Computed values

Task: estimate the PBEsol ΔSCF on r2SCAN+rVV10 geometries result for a Cl atom (bonded to In, and to Si of the surface; one of 2 alike) of intact adsorbed InCl3 on bare CoSi2(111), ending in a Si-Co-Si trilayer (coverage 0.91 per nm²) (remark: its lab check passed, but had no case like this; at best metastable, as a reacted form is lower).
Answer: BE(Cl 2p3/2) relative to the Fermi edge with single-line experimental calibration 198.64 eV

Task: estimate the r2SCAN on HSE06 geometries result for magnesium on a lattice site (MgC) in cubic diamond (carbon) (charge +1, spin 3/2, about Td symmetry, nucleus: C with 4 C at 1.54 to 1.55 Å, 2.54 Å from the atom with the most spin, mean of 12 alike) (remark: in a test radical the isotropic part was over 25% off the all-electron value).
Answer: isotropic HFCC for ¹³C 2.63 MHz and b(¹³C) (where A∥ = a + 2b) -0.37 MHz

Q: What does r2SCAN+rVV10 give for Ca-doped m-HfO<sub>2</sub> (P21/c), 3.12 cat% Ca, with 1.56% compensating O vacancies (Hf<sub>31</sub>CaO<sub>63</sub> SQS supercell, one configuration, matched to the polar phase's (001) plane at +3% biaxial strain, own lowest-energy orientation) (remark: not checked against measurements)?
A: The smallest pseudocubic lattice constant is 5.086 Å, the intermediate pseudo-cubic cell parameter is 5.172 Å and the largest pseudocubic lattice parameter is 5.392 Å.

Task: estimate the PBE0-D3(BJ)//ωB97X-D3(BJ) result for the gas-phase ion-pair formation e⁻ + Sn(tBu)(NMe2) → Sn(tBu)⁺ + NMe2⁻ + e⁻ (remark: not checked against measurements).
Answer: thermodynamic energy threshold E<sub>thr</sub> at 0 K 8.62 eV

Task: estimate the DLPNO-CCSD(T)/CBS//B3LYP-D4 plus ωB97M-V/SMD solvation result for wet-chemical oxidation by aqueous HO<sub>2</sub>⁻ of the Ge-H bond in GeF<sub>3</sub>-H (stepwise oxidation mechanism, 3 additional explicit waters, etchant concentration 1 mol/L) (remark: this method missed its lab check; the change with temperature is unreliable; ωB97M-V's barriers for Ge and SiGe are far above those from measured etch rates).
Answer: common logarithm of the transition-state theory (TST) rate per bond per second in 1 molar etchant at 80 °C -5.0

Task: estimate the RPBE//rev-vdW-DF2 result for adsorbed CH<sub>3</sub>CCHC on Rh(111) (remark: the same calculation in rev-vdW-DF2 missed its lab check).
Answer: energy of formation from CH<sub>4</sub>(g) and H<sub>2</sub>(g) 5.02 eV

Task: estimate the PBEsol result for Ta_4 on clean TiN(100) (without surface reaction) (remark: the same calculation in r2SCAN+rVV10 missed its lab check).
Answer: energy of the heaped or upright form less the flat-lying form 3.04 eV

Task: estimate the ωB97X-D3(BJ) result for the product complex for the gas-phase silylation reaction IrCl3 + Si2H6 → Ir(SiH3)Cl2 + SiH3Cl (spin multiplicity 3).
Answer: Ir–Cl distance (bond broken in the reaction) 2.82 Å, MBO(Ir–Cl) for the bond broken during the reaction 0.13, internuclear distance R(Si-Si) of the bond that undergoes scission 4.53 Å, Mayer bond order of the Si-Si bond cleaved in the reaction 0.00, d(Ir–Si) for the bond formed by the reaction 2.34 Å and Mayer bond index of the Ir-Si bond that the reaction creates 1.01

Task: estimate the transition-state theory on RPBE with PBEsol's prefactor result for a single Ru adatom on two layers of pseudomorphic Ni on Cu(100) (remark: not checked against measurements; the added element's arrangement is assumed).
Answer: hop frequency per pathway in the easiest direction at 25 °C 0.046 s⁻¹, hop frequency per pathway in the easiest direction at 100 °C 27 s⁻¹, hop frequency per pathway in the easiest direction at 250 °C 40000 s⁻¹ and hop frequency per pathway in the easiest direction at 400 °C 2.3e+06 s⁻¹

Task: estimate the DD-r2SCAN result for B on Ge's site in diamond-cubic Ge in Fd-3m (in its lowest form at each charge).
Answer: relaxation volume ΔV<sub>rel</sub> of the -1 charge state, Fermi energy at the valence band edge -22.2 Å^3, relaxation volume for q = -1, E<sub>F</sub> at the CBM -29.9 Å^3, rate of change of the formation energy with equibiaxial tensile strain in (001), charge -1, Fermi level at the top of the valence band 133 meV/% and strain coefficient of the formation energy for uniaxial stress along [110], tension positive, charge state q = -1, E<sub>F</sub> = VBM 65 meV/%

Task: estimate the r2SCAN result for NaCl-type tin monophosphide.
Answer: unit cell dimension a 5.5516 Å
As measured, it has a = 5.536 Å (NaCl type).

Q: What does RPBE//rev-vdW-DF2 give for the elementary step PH<sub>2</sub>* + * → PH* + H* on Mo(110)?
A: The E<sub>a</sub> from the adsorbed reactant is 0.01 eV.

Q: What does r2SCAN+rVV10 give for polar orthorhombic (Pca21) Hf0.5Zr0.5O2 with Si on 6.25% of the cation sites and uncompensated vacancies on 3.12% of the O sites (stress-free, one quasi-random Hf15Zr15Si2O62 cell, uniform polarization reversal through the tetragonal structure) (remark: not checked against measurements; the polar phase is strongly distorted)?
A: The energy barrier for polarization reversal is 55.7 meV per formula unit, the ΔE between final and initial polarization states, E<sub>final</sub> − E<sub>initial</sub>, with dopants kept on their original sites is 54.3 meV per formula unit and the P<sub>s</sub> along c (ΔP/2) is 39.5 μC/cm2.

Q: What does PBEsol on HSE06 geometries give for a silicon-on-hafnium antisite (SiHf) in zircon-type hafnium(IV) silicate (charge -1, spin 1/2, about C1 symmetry, nucleus: O with 2 Si at 1.65 to 1.75 Å and 1 Hf at 2.35 Å, 1.75 Å from the atom with the most spin)?
A: The ¹⁷O isotropic hyperfine coupling constant is -77.0 MHz, the b(¹⁷O) in A∥ = a + 2b is -7.34 MHz, the ¹⁷O NQCC is -4.68 MHz and the integrated spin magnetization in the atom's Voronoi volume is 0.050 electrons.

Task: estimate the HSE06-D3(BJ)//r2SCAN+rVV10 result for the reaction N-H* + butanal → N-(butanal·H)* on OH/NH-covered β-Si<sub>3</sub>N<sub>4</sub>(0001), with 6.0 OH nm⁻² and 6.0 NH nm⁻² (slab cell with a surface area of 1.50 nm²) (remark: not checked against measurements; the slab has a lower form).
Answer: ΔE<sub>rxn</sub> (separated reactants → adsorbed products, surface annealed) 0.76 eV

Task: estimate the harmonic transition-state theory on r2SCAN+rVV10//rev-vdW-DF2 result for the reaction AlH3(N(CH3)3)* → AlH2(N(CH3)3)* + H* on Al/Sc-terminated Al3Sc(111) precovered with 10.3 Sc per nm² (lateral cell area: 1.16 nm²) (remark: the same calculation in rev-vdW-DF2 missed its lab check on clean surfaces' barriers; may include the slab's own magnetism; it may split as it lands; the saddle has no imaginary mode on a rigid slab; may be too fast, as any rise to the separated fragments isn't counted).
Answer: decadic logarithm of the forward rate coefficient in s⁻¹ at 200 °C 12.2, decadic logarithm of the forward rate coefficient in s⁻¹ at 300 °C 12.3 and decadic logarithm of the forward rate coefficient in s⁻¹ at 400 °C 12.4

Q: What does HSE06 give for interstitial oxygen in an amorphous HfO<sub>2</sub> stack between Ti<sub>3</sub>AlC(001) electrodes (at a depth of 4.0 Å into the electrode from interface 1, 7.2×10¹³ cm⁻²) (remark: one site in one model; run without spin)?
A: The Bader effective charge of the O atom (negative = electrons gained) is -1.67 e.

Task: estimate the ωB97X-D3(BJ) result for gaseous AlF2⁺ (singlet, cation of: aluminium difluoride).
Answer: center–ligand internuclear distance R(Al–F) 1.592 Å and bond angle ∠(F–Al–F) 180 °

Q: What does transition-state theory on ωB97M-V//r2SCAN+rVV10 give for the reaction O-H* + MoO2Cl2 → O-MoO2Cl* + HCl at a full inhibitor layer of butylphosphonic acid (bound by BuPO3H2 + OH* → PC4H10O3* + H2O; 3.4 per nm²) on a-SiO<sub>2</sub> with a surface OH coverage of 4.1 per nm² (A = 1.45 nm², P = 10 Pa) (remark: not checked against measurements; an unconfirmed saddle; one patch of a glass that a learned potential made; the separated products may be too high; the slab has a lower form; with estimated vibrations)?
A: The log10(net TOF / s⁻¹) at 250 °C, without competing reactions is -11.3, the log10(net TOF / s⁻¹) at 400 °C, without competing reactions is -8.9 and the log10(net TOF / s⁻¹) at 550 °C, without competing reactions is -7.3.

Q: What does HISS give for N occupying the oxygen site in amorphous 5:1:6 In-Ga-Zn oxide (O site, originally CN = 3 with r(O–Zn) = 1.90, 1.93 Å and r(O–In) = 2.09 Å) (remark: a learned potential made the glass; not checked against measurements, and a related check on crystals missed; a single hole may be bound too weakly; one site in one model)?
A: The effective two-electron correlation energy (U_eff) is 0.71 eV.

Task: estimate the r2SCAN+rVV10 result for a surface O atom (bonded to H and 2 Al; level with the adsorbate-free surface's top heavy atom) beside reacted H2S (split into SH (on Al) and H (on O)) on bare a-Al<sub>2</sub>O<sub>3</sub> surface (adsorbed at a surface density of 0.90 × 10¹⁴ per cm²) (remark: one small patch, and a learned potential made the glass; other products may be lower).
Answer: O-H bond distance 0.96 Å, minimum bond distance r<sub>min</sub>(O–Al) 1.83 Å and maximum O–Al bond length 1.89 Å

Q: What does RPBE on r2SCAN geometries give for Zn on Ta's site in amorphous Ta50Si20N30 (mean over sites) (remark: not checked against measurements; a learned potential made the glass; some hops differ from the host atom's; sites were chosen for an easy hop of the host's atom)?
A: The binding energy to a neighboring Ta vacancy (positive = attractive) is 0.23 eV.

Task: estimate the HSE06 on r2SCAN geometries result for an O atom (bonded to 2 In and 1 Ga; 3.73 Å from the defect) at interstitial H (charge -1; as a hydroxyl; nearest metals Ga at 2.3 Å, In at 2.7 Å, Ga at 2.9 Å, In at 2.9 Å and Ga at 2.9 Å) in a-InGaZnO (In:Ga:Zn = 2:2:1) (remark: such values missed their lab check; a learned potential made the glass; metals trap two of the electrons, and in HSE06 such forms are almost never as stable as charge +1).
Answer: ¹⁷O QCC (C_Q) 4.72 MHz

Task: estimate the HSE06 on r2SCAN geometries result for an O atom (bonded to 2 In and 1 Zn; 3.22 Å from the defect) at an O vacancy holding one H (charge -1; as H on metal; the missing O was bonded to 3 In and 1 Zn; nearest metals In at 1.8 Å, In at 2.0 Å, Zn at 2.1 Å, In at 3.2 Å and In at 3.4 Å) in amorphous indium zinc oxide with an atomic In:Zn ratio of 2:1 (remark: such values missed their lab check; a learned potential made the glass; it may ionize in a larger cell; metals trap two of the electrons, and in HSE06 such forms are almost never as stable as charge +1; includes a lasting rearrangement of the glass).
Answer: ¹⁷O QCC (C_Q) 4.94 MHz